DFT results

Formula & Symmetry & Theory & Theoretical absorption onset offset E$_{onset}$ − E$_{g}$ [eV] & Δn at 589 nm & Refractive index at a wavelength of 589 nm & observed \\
\hline
TiO$_{2}$ & Pbcn, no. 60 & an independent-particle absorption spectrum (r2SCAN, shifted to HSE06's gap) & 0.30 & 0.103 & 2.55 & TiO2 (phase not stated): refractive index 2.9 (at 488 nm, 298 K); TiO2 (rutile, P42/mnm): size of the birefringence 0.287 (at 589 nm) \\
ZnSn$_{3}$O$_{4}$ & Fm$\bar{3}$m, no. 225 & an independent-particle absorption spectrum (r2SCAN, shifted to HSE06's gap) & 0.74 & 0.000 & 2.79 & - \\